Simulation summary

Q: What does r2SCAN give for Br substituting for S (site 4 of 4) in TaPt3S4Se4 [P3m1] (1 in 12) (remark: doubtful: it includes the strain energy of another functional's geometry)?
A: The energy of substitution is -0.06 eV.

Task: estimate the r²SCAN-L result for the neutral point defect V$_{Ba}$ in BaHfP$_{2}$ [R$\bar{3}$m, no. 166] (28-atom cell).
Answer: density of states within about 0.4 eV of the Fermi energy 0.334 states/eV per atom

Q: What does vdW-DF-C09 give for SrCaSi$_{4}$ [P$\bar{3}$m1, no. 164]?
A: The density of states within about 0.4 eV of the Fermi energy is 0.202 states/eV per atom.

Q: What does HSE06 give for a (10$\bar{1}$0)-oriented surface of Sc$_{3}$Pt$_{2}$Ag$_{3}$ [P$\bar{6}$2m, no. 189] (12.5 Å film)?
A: The calculated electronic band gap is 0.00 eV.

In the lab, ErOs2Si2 (I4/mmm) shows an ordered moment of 8.24 μB (for Er).
Task: estimate the SCAN+rVV10 result for ErOs$_{2}$Si$_{2}$ [I4/mmm, no. 139].
Answer: density of states within about 0.2 eV of the Fermi energy 0.574 states/eV per atom, spin polarisation in the vicinity of the Fermi level -9.98 % and highest spin magnetic moment among all atomic sites 3.097 μB

Task: estimate the r2SCAN result for a (100)-oriented surface of Cs$_{2}$SnCl$_{4}$Br$_{2}$ [I4/mmm, no. 139] (3.8 Å film).
Answer: ionization potential (IP) 7.01 eV

Q: What does PBEsol give for the neutral point defect Pd$_{Sc}$ (4-fold site) in Sc$_{6}$PdSi$_{2}$ [P31m, no. 157] (27-atom cell)?
A: The density of states within about 0.4 eV of the Fermi energy is 1.121 states/eV per atom.

Q: What does r²SCAN+rVV10 give for the point defect W$_{Mo}$ in Cu$_{2}$MoSe$_{4}$ [I$\bar{4}$2m, no. 121] (1 in 5)?
A: The energy of substitution is 0.21 eV.

Q: What does SevenNet-0 (machine-learned potential) give for the neutral point defect K$_{i}$ in KRuTeO$_{6}$ [P312, no. 149] (27-atom cell, from the pure elements) (remark: not the ground state)?
A: The defect formation energy is -2.72 eV.

Q: What does PBEsol give for the neutral point defect V$_{Tl}$ in Na$_{2}$TlInS$_{4}$ [P2/m, no. 10] (32-atom cell)?
A: The calculated widest DOS gap near the Fermi level E$_{F}$ is 0.920 eV and the calculated energy gap between occupied and unoccupied states is 0.000 eV.

Task: estimate the LDA result for the (11-20) surface of Ti2InN [R-3m] (6.1 Å film) (remark: doubtful: it includes the strain energy of another functional's geometry).
Answer: surface energy σ 2.20 J m⁻²

Task: estimate the vdW-DF-C09 result for a (10$\bar{1}$1)-oriented surface of Ir$_{4}$Rh [R$\bar{3}$m, no. 166] (4.7 Å film).
Answer: work function 5.12 eV

Q: What does r2SCAN give for the neutral point defect V$_{In}$ (site 2 of 5) in Ca$_{3}$YIn$_{12}$ [P4/mmm, no. 123] (32-atom cell)?
A: The density of states within about 0.4 eV of the Fermi energy is 0.441 states/eV per atom.

Task: estimate the HSE06 result for BaB$_{2}$GeO$_{6}$ [R$\bar{3}$, no. 148].
Answer: calculated widest DOS gap near the Fermi level E$_{F}$ 6.162 eV and calculated energy gap between occupied and unoccupied states 6.162 eV

Task: estimate the r²SCAN+SOC result for the point defect Hf$_{W}$ in WAl$_{5}$ [C2/c, no. 15] (1 in 6) (remark: doubtful: it includes the strain energy of another functional's geometry).
Answer: energy of substitution -0.34 eV

Task: estimate the r²SCAN+D3(BJ) result for a sheet of GaSF [Pnnm, no. 58] (1 layer).
Answer: ionization potential (IP) 8.81 eV

Task: estimate the BEEF-vdW result for a neutral Mg-on-Pd antisite (5-fold site) in Sr2MgPd3Ge4 [P-4m2] (30-atom cell).
Answer: density of states within about 0.4 eV of the Fermi energy 0.469 states/eV per atom

Q: What does PET-MAD-S 1.6 (machine-learned potential) give for RhIn$_{2}$ [Fm$\bar{3}$m, no. 225]?
A: The longitudinal sound velocity v$_{l}$ (polycrystalline) is 3.915 km s⁻¹, the transverse elastic wave velocity in the polycrystal is 1.644 km s⁻¹ and the Debye temperature (elastic) is 200.3 K.

Task: estimate the r2SCAN result for a (010)-oriented surface of Pt$_{5}$Cu [Cmmm, no. 65] (17.4 Å film).
Answer: work function 5.65 eV

Task: estimate the HSE06+D3(BJ) result for a sheet of MgV2Cl6 [C2/m] (2 layers) (remark: not the ground state).
Answer: magnetic moment per atom 0.67 μB per atom

Task: estimate the PET-OMat-S (machine-learned potential) result for RuWPt4Al8 [C2/m].
Answer: K$_{0}$ 157 GPa

Task: estimate the HSE06 result for As4Cd8Cs4KRb3Sb4 [P1].
Answer: ΔH$_{f}$ -0.47 eV per atom

Task: estimate the PBEsol result for Pb$_{4}$MgSe$_{5}$ [I4, no. 79].
Answer: effective mass of electrons 0.18 mₑ

Q: What does RS-DDH give for the neutral point defect V$_{O}$ (site 3 of 4) in KSO$_{4}$ [P$\bar{1}$, no. 2] (24-atom cell)?
A: The calculated widest DOS gap near the Fermi level E$_{F}$ is 7.919 eV and the calculated energy gap between occupied and unoccupied states is 7.919 eV.